Task: estimate the DFT-PBEsol result for the (112̄0) surface plane of hexagonal Ge₂Nb₉S₆ (P6̄2m, No. 189).
Answer: surface energy γ 1.11 J/m2

Task: estimate the DFT-r2SCAN result for monoclinic NOSr₄ (P2/m, No. 10).
Answer: calculated density 3.74 g/cm3, formation energy ΔEcp relative to the most competing phases 59 meV per atom, E_coh 3.74 eV per atom and total DOS at the Fermi energy 0.37 per eV per atom

Task: estimate the derived from HSE06, and from the study of doping limits (r²SCAN, against HSE06's band edges) result for orthorhombic ordered Cs₀.₇₅Li₀.₂₅Si (Pnma, No. 62).
Answer: doping-limit window width 1.23 eV

Task: estimate the DFT-r2SCAN result for CoNi12Ga3 (Im-3m).
Answer: enthalpy of formation -0.20 eV per atom

Q: What does DFT-HSE06 give for tetragonal Hg₂In₅Rb₈Te₁₆V (P4̄2m, No. 111)?
A: The calculated electronic band gap is 1.24 eV.

Task: estimate the DFT-HSE06 result for rhombohedral C₂HfTa (R3̄m, No. 166).
Answer: volume 11.7 A^3/atom

Q: What does DFT-r2SCAN give for the (001) surface plane of monoclinic As₆BeSi₃Zn₂ (C2, No. 5)?
A: The surface energy γ is 0.90 J/m2.

Task: estimate the r²SCAN+rVV10 result for monoclinic Hf₂O₅SZr (P2₁/c, No. 14).
Answer: rigidity modulus 95 GPa and Young's modulus of elasticity 240 GPa

Q: What does r²SCAN+U give for monoclinic O₁₁P₂W₂ (P2₁/c, No. 14)?
A: The magnetic moment is 0.00 Bohr magnetons per atom.

Task: estimate the DFT-r2SCAN result for rhombohedral In₁₆O₅₆PtSn₁₅ (R3̄m, No. 166).
Answer: magnetic moment 0.00 Bohr magnetons per atom

Q: What does r²SCAN+rVV10 give for Mg2CdTeSe2 (Cmc21)?
A: The calculated density is 4.29 g/cm3, the formation energy ΔEcp relative to the most competing phases is 56 meV per atom and the E_coh is 3.23 eV per atom.

Task: estimate the DFT-r2SCAN result for hexagonal Cu₅Y₃ (P6̄2m, No. 189).
Answer: volume 19.6 A^3/atom

Task: estimate the the RPA on formation and cohesion (on r²SCAN's orbitals) result for NaTaN2 (R3).
Answer: formation energy E_f at the RPA level -0.87 eV per atom and E_coh (RPA) 5.53 eV per atom

Q: What does DD-r²SCANH with spin-orbit coupling give for PbSc2Se4 (Pnma)?
A: The calculated electronic band gap is 1.83 eV.

Task: estimate the DFT-HSE06 result for trigonal Bi₁₁GdGe₁₂Te₃₆ (P321, No. 150).
Answer: calculated electronic band gap 0.92 eV

Task: estimate the r²SCAN+U+rVV10 result for layered perovskite La₂O₁₀Rb₂Ti₃.
Answer: magnetic moment 0.00 Bohr magnetons per atom